Calculated properties

[DFT-r2SCAN] La5Ru2Ga (I4/mcm): interband ε2 (3 eV) = 14, interband ε2 (5 eV) = 6.0
[DFT-r2SCAN] monoclinic Au2CuBa2 (C2/m, no. 12): interband ε2 (0.5 eV) = 53, interband ε2 (0.75 eV) = 33, interband ε2 (1 eV) = 24, interband ε2 (1.25 eV) = 19, interband ε2 (1.5 eV) = 18, interband ε2 (2 eV) = 11
[DFT-r2SCAN] LaCo2C2 (I4/mmm): interband ε2 (0.5 eV) = 26, interband ε2 (0.75 eV) = 29, interband ε2 (1 eV) = 26, interband ε2 (1.25 eV) = 19, interband ε2 (1.5 eV) = 19, interband ε2 (2 eV) = 18
[r²SCAN+rVV10] trigonal Ni2BiTe3 (P-3m1, no. 164): interband ε2 (3 eV) = 10, interband ε2 (5 eV) = 5.9
[DFT-r2SCAN] hexagonal Ga3CuSc3Ge2 (P-62m, no. 189): interband ε2 (3 eV) = 19, interband ε2 (5 eV) = 9.2
[DFT-r2SCAN] tetragonal In4AuAg3Sr2 (P-4m2, no. 115): interband ε2 (0.5 eV) = 104, interband ε2 (0.75 eV) = 39, interband ε2 (1 eV) = 26, interband ε2 (1.25 eV) = 23, interband ε2 (1.5 eV) = 25, interband ε2 (2 eV) = 11
[DFT-r2SCAN] tetragonal Sn4InS5 (I4/m, no. 87): interband ε2 (0.5 eV) = 0.71, interband ε2 (0.75 eV) = 5.9, interband ε2 (1 eV) = 22, interband ε2 (1.25 eV) = 21, interband ε2 (1.5 eV) = 19, interband ε2 (2 eV) = 20
[DFT-r2SCAN] orthorhombic RuSbTe (Pmn2_1, no. 31): interband ε2 (3 eV) = 19, interband ε2 (5 eV) = 12